Calculated properties

* gas-phase reaction SiF3 → SiF2 + F: PBE0-D3(BJ) d(Si-F) to the leaving ligand in the reactant 1.581 Å, sum of Wiberg-Mayer bond orders to the leaving ligand 0.73, relaxed force constant of the dissociating bond 555 N/m, total Bader charge of the departing ligand in the reactant complex -0.85 e, electronic dissociation energy to unrelaxed fragments 451 kJ/mol
* gas-phase reaction SiF(NMe2)3 → Si(NMe2)3 + F: PBE0-D3(BJ) d(Si-F) to the leaving ligand in the reactant 1.608 Å, sum of Wiberg-Mayer bond orders to the leaving ligand 0.62, relaxed force constant of the dissociating bond 464 N/m, total Bader charge of the departing ligand in the reactant complex -0.87 e, electronic dissociation energy to unrelaxed fragments 667 kJ/mol
* gas-phase reaction SiF3(acac) → SiF2(acac) + F, acac: acetylacetonato: PBE0-D3(BJ) d(Si-F) to the leaving ligand in the reactant 1.612 Å, sum of Wiberg-Mayer bond orders to the leaving ligand 0.61, relaxed force constant of the dissociating bond 465 N/m, total Bader charge of the departing ligand in the reactant complex -0.85 e, electronic dissociation energy to unrelaxed fragments 675 kJ/mol
* the gas-phase reaction SiF4 → SiF3 + F: PBE0-D3(BJ) d(Si-F) to the leaving ligand in the reactant 1.561 Å, sum of Wiberg-Mayer bond orders to the leaving ligand 0.70, relaxed force constant of the dissociating bond 631 N/m, total Bader charge of the departing ligand in the reactant complex -0.84 e, electronic dissociation energy to unrelaxed fragments 665 kJ/mol
* gas-phase reaction SiF3(OiPr) → SiF2(OiPr) + F: PBE0-D3(BJ) d(Si-F) to the leaving ligand in the reactant 1.575 Å, sum of Wiberg-Mayer bond orders to the leaving ligand 0.68, relaxed force constant of the dissociating bond 580 N/m, total Bader charge of the departing ligand in the reactant complex -0.85 e, electronic dissociation energy to unrelaxed fragments 668 kJ/mol
* the gas-phase reaction SiF3(NMe2) → SiF2(NMe2) + F: PBE0-D3(BJ) d(Si-F) to the leaving ligand in the reactant 1.581 Å, sum of Wiberg-Mayer bond orders to the leaving ligand 0.67, relaxed force constant of the dissociating bond 559 N/m, total Bader charge of the departing ligand in the reactant complex -0.85 e, electronic dissociation energy to unrelaxed fragments 663 kJ/mol
* gas-phase reaction SiF(OH)3 → Si(OH)3 + F: PBE0-D3(BJ) d(Si-F) to the leaving ligand in the reactant 1.584 Å, sum of Wiberg-Mayer bond orders to the leaving ligand 0.65, relaxed force constant of the dissociating bond 547 N/m, total Bader charge of the departing ligand in the reactant complex -0.86 e, electronic dissociation energy to unrelaxed fragments 671 kJ/mol
* gas-phase reaction SiF2Cl2 → SiFCl2 + F: PBE0-D3(BJ) d(Si-F) to the leaving ligand in the reactant 1.570 Å, sum of Wiberg-Mayer bond orders to the leaving ligand 0.67, relaxed force constant of the dissociating bond 592 N/m, total Bader charge of the departing ligand in the reactant complex -0.84 e, electronic dissociation energy to unrelaxed fragments 639 kJ/mol